Calculated properties

DFT-r2SCAN run on Ca-Zr co-doped wurtzite GaN with 25% Ca and 25% Zr on the cation sites, stress-free, one quasi-random Ga24Ca12Zr12N48 cell (remark: not checked against measurements) finished: κ⊥ (static, perpendicular to c, fixed strain) = 11.94, static dielectric tensor component ε33 at fixed strain = 14.92
LDA on r2SCAN+rVV10 geometries run on vacancy on the O sublattice at the 180° ferroelectric domain wall on (100) in polar orthorhombic (Pca2₁) HfO2, with the tetragonal pattern reversed and the polar layers in register, charge +2, defect at (0.25, 0.75, 0.25) of the non-polar parent's cell, 3-fold O site, one defect per 51 Å² of wall, wall moving with oxygen crossing the cation plane (remark: not checked against measurements) finished: Eb of the pristine domain wall (same wall area) = 0.124 eV